{"formula": "RhRuNbSc", "sg": "F-43m", "xc": "r²SCAN", "Bader partial charge averaged over Sc sites [e]": 1.55, "Bader partial charge averaged over Nb sites [e]": 1.11, "Bader partial charge averaged over Ru sites [e]": -1.32, "Bader partial charge averaged over Rh sites [e]": -1.34}
{"formula": "Ga3NiV12", "sg": "Pmmm", "xc": "r²SCAN", "Bader partial charge averaged over V sites [e]": 0.42, "Bader partial charge averaged over Ni sites [e]": -1.47, "Bader partial charge averaged over Ga sites [e]": -1.19}
{"formula": "IrSrGe2", "sg": "Cmcm", "xc": "r²SCAN", "Bader partial charge averaged over Sr sites [e]": 1.40, "Bader partial charge averaged over Ir sites [e]": -1.20, "Bader partial charge averaged over Ge sites [e]": -0.10}
{"formula": "SnH5C2PO3", "sg": "Cc", "xc": "r2SCAN+rVV10", "Bader partial charge averaged over Sn sites [e]": 1.50, "Bader partial charge averaged over H sites [e]": 0.03, "Bader partial charge averaged over C sites [e]": -0.36, "Bader partial charge averaged over P sites [e]": 3.65, "Bader partial charge averaged over O sites [e]": -1.53}
{"formula": "PaMnSe3", "sg": "Cmcm", "xc": "r²SCAN", "Bader partial charge averaged over Mn sites [e]": 1.18, "Bader partial charge averaged over Pa sites [e]": 2.06, "Bader partial charge averaged over Se sites [e]": -1.08}
{"formula": "SnCa7N6", "sg": "Ibam", "xc": "r²SCAN", "Bader partial charge averaged over Ca sites [e]": 1.41, "Bader partial charge averaged over Sn sites [e]": 1.69, "Bader partial charge averaged over N sites [e]": -1.93}
{"formula": "ScCo2Zn4", "sg": "I4/mmm", "xc": "r²SCAN", "Bader partial charge averaged over Sc sites [e]": 1.55, "Bader partial charge averaged over Co sites [e]": -0.17, "Bader partial charge averaged over Zn sites [e]": -0.30}
{"formula": "Hf7B6CN2", "sg": "Cmmm", "xc": "r²SCAN", "Bader partial charge averaged over Hf sites [e]": 1.75, "Bader partial charge averaged over B sites [e]": -1.02, "Bader partial charge averaged over C sites [e]": -2.16, "Bader partial charge averaged over N sites [e]": -1.99}
{"formula": "LaMgAu4Ga2", "sg": "R-3m", "xc": "r²SCAN", "Bader partial charge averaged over La sites [e]": 1.70, "Bader partial charge averaged over Mg sites [e]": 1.63, "Bader partial charge averaged over Au sites [e]": -1.04, "Bader partial charge averaged over Ga sites [e]": 0.42}
{"formula": "InPdTi6", "sg": "Pm-3", "xc": "r²SCAN", "Bader partial charge averaged over Ti sites [e]": 0.68, "Bader partial charge averaged over Pd sites [e]": -2.36, "Bader partial charge averaged over In sites [e]": -1.70}
{"formula": "YAg3Cl6", "sg": "R-3", "xc": "r2SCAN+rVV10", "Bader partial charge averaged over Ag sites [e]": 0.63, "Bader partial charge averaged over Y sites [e]": 2.17, "Bader partial charge averaged over Cl sites [e]": -0.68}
{"formula": "BiNaRb2F6", "sg": "Fm-3m", "xc": "r²SCAN", "Bader partial charge averaged over Rb sites [e]": 0.91, "Bader partial charge averaged over Na sites [e]": 0.90, "Bader partial charge averaged over Bi sites [e]": 2.19, "Bader partial charge averaged over F sites [e]": -0.82}
{"formula": "ZnVNb2", "sg": "P4/mmm", "xc": "r²SCAN", "Bader partial charge averaged over Nb sites [e]": 0.26, "Bader partial charge averaged over V sites [e]": 0.22, "Bader partial charge averaged over Zn sites [e]": -0.74}
{"formula": "TlBaTaSe4", "sg": "P21/m", "xc": "r2SCAN+rVV10", "Bader partial charge averaged over Tl sites [e]": 0.64, "Bader partial charge averaged over Ba sites [e]": 1.47, "Bader partial charge averaged over Ta sites [e]": 1.79, "Bader partial charge averaged over Se sites [e]": -0.97}
{"formula": "GaAuPd2", "sg": "P4/mmm", "xc": "r²SCAN", "Bader partial charge averaged over Pd sites [e]": -0.18, "Bader partial charge averaged over Au sites [e]": -0.36, "Bader partial charge averaged over Ga sites [e]": 0.73}
{"formula": "PtNi4Sc", "sg": "F-43m", "xc": "r²SCAN", "Bader partial charge averaged over Sc sites [e]": 1.65, "Bader partial charge averaged over Ni sites [e]": -0.18, "Bader partial charge averaged over Pt sites [e]": -0.93}